Calculated properties

NiAl2Cl8 in No. 15 / r2SCAN+U+rVV10 / ΔHf: -1.54 eV atom⁻¹
Y6PdBr10 in P-1 / r2SCAN+rVV10 / ΔHf: -1.81 eV atom⁻¹
Ag6TiF12 in No. 148 / r²SCAN / ΔHf: -1.89 eV atom⁻¹
CaZn2Si2O7·H2O in No. 41 / r²SCAN / ΔHf: -2.36 eV atom⁻¹
Mg2HgZnS4 in No. 121 / r²SCAN / ΔHf: -1.11 eV atom⁻¹
Pb3ZrF10 in No. 63 / r²SCAN / ΔHf: -3.12 eV atom⁻¹
BiAl2S4 in No. 126 / r²SCAN / ΔHf: -1.03 eV atom⁻¹
Ag2CrS2F in No. 164 / r²SCAN / ΔHf: -0.86 eV atom⁻¹
CaMgO2 in No. 59 / r²SCAN / ΔHf: -3.00 eV atom⁻¹
Ho2ZnS4 in Pnma / r²SCAN / ΔHf: -1.99 eV atom⁻¹
Ca4Ti4O11 in No. 6 / r2SCAN+U / ΔHf: -3.30 eV atom⁻¹
BaSi2B2O8 in Pnma / r²SCAN / ΔHf: -3.00 eV atom⁻¹